Simulation summary

Calculations on 3R-copper indium oxide (-1% biaxial strain in the (10-10) plane) with PET-OMat-S (machine-learned potential) yield an E_strained − E_unstrained of 2.234 meV atom⁻¹ and an average in-plane stress (tensile positive) of -2.549 GPa. With PBEsol, we obtain for Tl2Cu2SnS4 (thallium copper tin sulfide) [Ibam, no. 72] (-1.2% biaxial strain in the (100) plane) an E_strained − E_unstrained of 0.888 meV atom⁻¹ and an average in-plane stress (tensile positive) of -0.476 GPa. Calculations on ScInAl2O6 (scandium indium aluminum oxide) [P-3m1, no. 164] (+2% uniaxial strain along [11-20], other dimensions held) with SevenNet-0 (machine-learned potential) yield an E_strained − E_unstrained of 3.678 meV atom⁻¹ and an applied uniaxial stress (σ > 0 for tension) of 5.303 GPa. With MACE-MPA-0 (machine-learned potential), we obtain for Li2MnCoP2 (lithium manganese cobalt phosphide) [P-4m2, no. 115] (+0.5% biaxial strain in the (001) plane) an E_strained − E_unstrained of 0.311 meV atom⁻¹ and an average in-plane stress (tensile positive) of 0.724 GPa.